Cr3GeN (P-421m), (110) surface, ending in Cr2Ge2 over Cr and, on the other side, ending in Cr over Cr2N2 / r²SCAN / surface energy averaged over both terminations: 1.38 J/m^2 / directionally averaged mean tensile surface stress f: 2.4 N/m